CdIn5Pd2 [Amm2] (at 3 gigapascals) was studied in WC, where its density of states N(E) averaged over approximately EF ± 0.2 eV equals 0.316 states/eV per atom.